## gaseous ReI5, name: rhenium pentaiodide
ωB97M-V//ωB97X-D3(BJ) results
I 5p share of the extra electron's orbital in the relaxed anion: 52 %
Re 5d share of the extra electron's orbital in the relaxed anion: 46 %
root-mean-square radius of the extra electron's orbital in the relaxed anion: 2.3 Å

## the gas-phase reaction Hf(N(CH3)2)3Cp → Hf(CH3NCH2)(N(CH3)2)Cp + HN(CH3)2
PBE0-D3(BJ) results
remark: not checked against measurements
reaction enthalpy at 298 K: 215.0 kJ/mol
reaction entropy at 298 K and 1 bar: 170 J/(mol K)